O10S3Sb2 (space group C2/c, monoclinic) by HSE06 -> calculated bandgap energy 5.05 eV
HfNZr (space group P3m1, trigonal) by r²SCAN -> net magnetic moment μ 0.07 μB/atom
B1 MgS (100) surface by r²SCAN+rVV10 -> ionization potential 5.72 eV
LaPd5Sb (space group P4/mmm, tetragonal) by r²SCAN+rVV10 -> net magnetic moment μ 0.00 μB/atom